IrPd2NiSi4 (space group Pm) by DFT-r2SCAN → average distance from the Ir site to its 6 nearest neighbors 2.472 Å